First-principles data

1. Y5Au2 (C2/c, No. 15), (001) facet: r²SCAN workfunction 3.26 eV
2. Li2Cu3 (I4/mmm, No. 139), (105) facet: r²SCAN workfunction 3.94 eV